First-principles data

At the r²SCAN with a full core hole level, an O atom (neighbours In at 2.04 Å (which has 6 O), In at 2.14 Å (5 O), In at 2.15 Å (7 O); 3.4 Å from the defect) at an O vacancy (charge 0; the missing O was bonded to 1 In and 2 Ga; nearest metals Ga at 1.4 Å, Ga at 1.6 Å, In at 2.6 Å, In at 3.8 Å and In at 3.9 Å) in amorphous oxide of In and Ga in the atomic ratio 1:1 (spectral broadening 1 eV, measured ZnO peak used as the energy calibration standard) (remark: such values missed their lab check; a learned potential made the glass) shows a peak energy of the O K-edge absorption (5th of 5 peaks) of 546.7 eV.

At the optB88-vdW//rev-vdW-DF2 level, the reaction SiH3* → SiH2* + H* on Si-terminated ZrSi2(021) (axes c < a < b) (remark: the same calculation in rev-vdW-DF2 missed its lab check) shows an activation barrier from the adsorbed reactant of 0.59 eV.

At the scalar-relativistic r²SCAN level, a two-atom system of uncharged Cl and Kr in free space (lowest unrestricted SCF solution located) shows a net number of unpaired spins (1.8 Å apart) of 1, a net number of unpaired spins (2 Å apart) of 1, a net number of unpaired spins (2.2 Å apart) of 1, a net number of unpaired spins (2.4 Å apart) of 1, a net number of unpaired spins (2.6 Å apart) of 1 and a net number of unpaired spins (2.8 Å apart) of 1.

According to transition-state theory on optB88-vdW//r²SCAN+rVV10, the reaction [C6H6N]* + MoO2Br2 → Br* + [C6H6N]MoO2Br at a full inhibitor layer of aniline (bound by aniline + OH* → C6H6N* + H2O; 4.5 per nm²) on amorphous Al<sub>2</sub>O<sub>3</sub> with 7.2 OH/nm² (surface cell area 1.11 nm², p = 10 Pa) (remark: not checked against measurements; from a constrained structure, not a true saddle; one patch of a glass that a learned potential made; the slab has a lower form; the top may be a constrained point on the way into the layer; with estimated vibrations) has a Arrhenius activation energy of the reaction from the adsorbed state (400 °C) of 1.64 eV, a log10 of the rate constant of the reaction from the adsorbed state in s⁻¹ (400 °C) of -0.1 and a log10 of the reaction probability per collision (400 °C) of -15.2.

At the TASK on r²SCAN geometries level, InP (F-43m) with C on 3.12% of the In sites (6.1×10²⁰ cm⁻³) (periodic array of neutral dopants, at the undoped r2SCAN+rVV10 lattice, site symmetry 3m, no spin-orbit coupling) (remark: not checked against measurements; another form is close in energy, and other methods may prefer it) shows a computed mean energy of the majority-spin impurity band in the gap (above the valence band edge) of 0.37 eV, a computed bottom of the majority-spin impurity band in the gap (above the valence band edge) of 0.31 eV, a computed top of the majority-spin impurity band in the gap (above the valence band edge) of 0.42 eV, a filling of the majority-spin impurity band in the gap of 100 %, a share on C of the majority-spin impurity band in the gap of 28 % and a share on C's neighbors of the majority-spin impurity band in the gap of 21 %.

According to r²SCAN+rVV10, a short-circuited metal-insulator-metal stack (metal: Pt(111), insulator: wurtzite Al<sub>0.67</sub>Sc<sub>0.33</sub>N(0001)) (8 cation planes thick, ordered alloy with zigzag chains of the rarer cation, fcc Pt strained to fit the film, abrupt single-domain model, with 1/3 N added for each outermost cation at its top interface, polarized away from the top interface) (remark: not checked against measurements) has an out-of-plane polarization in the film's middle as a share of the bulk's of 100 %.

According to HSE06-D3//r²SCAN+rVV10, OH adsorbed on hydroxylated hexagonal La2O3(0001), with 10.0 OH per nm² (undissociated, 0.83 molecules/nm²) (remark: not checked against measurements; one of several forms of this termination; the surface is metastable, as it has a lower form) has an adsorption energy (negative if bound) of -1.70 eV.

At the B3LYP-D4/C-PCM level, the second transition state in the aqueous cleavage of the Si-H bond of Si(OH)F2-H by HF (3 further explicit waters, etchant at 1 mol/L, associative path; at this point: Si-H breaks and 2 H transfers) shows a Si-H distance (bond to the leaving group) of 1.717 Å and a magnitude of the imaginary frequency of 647 cm-1.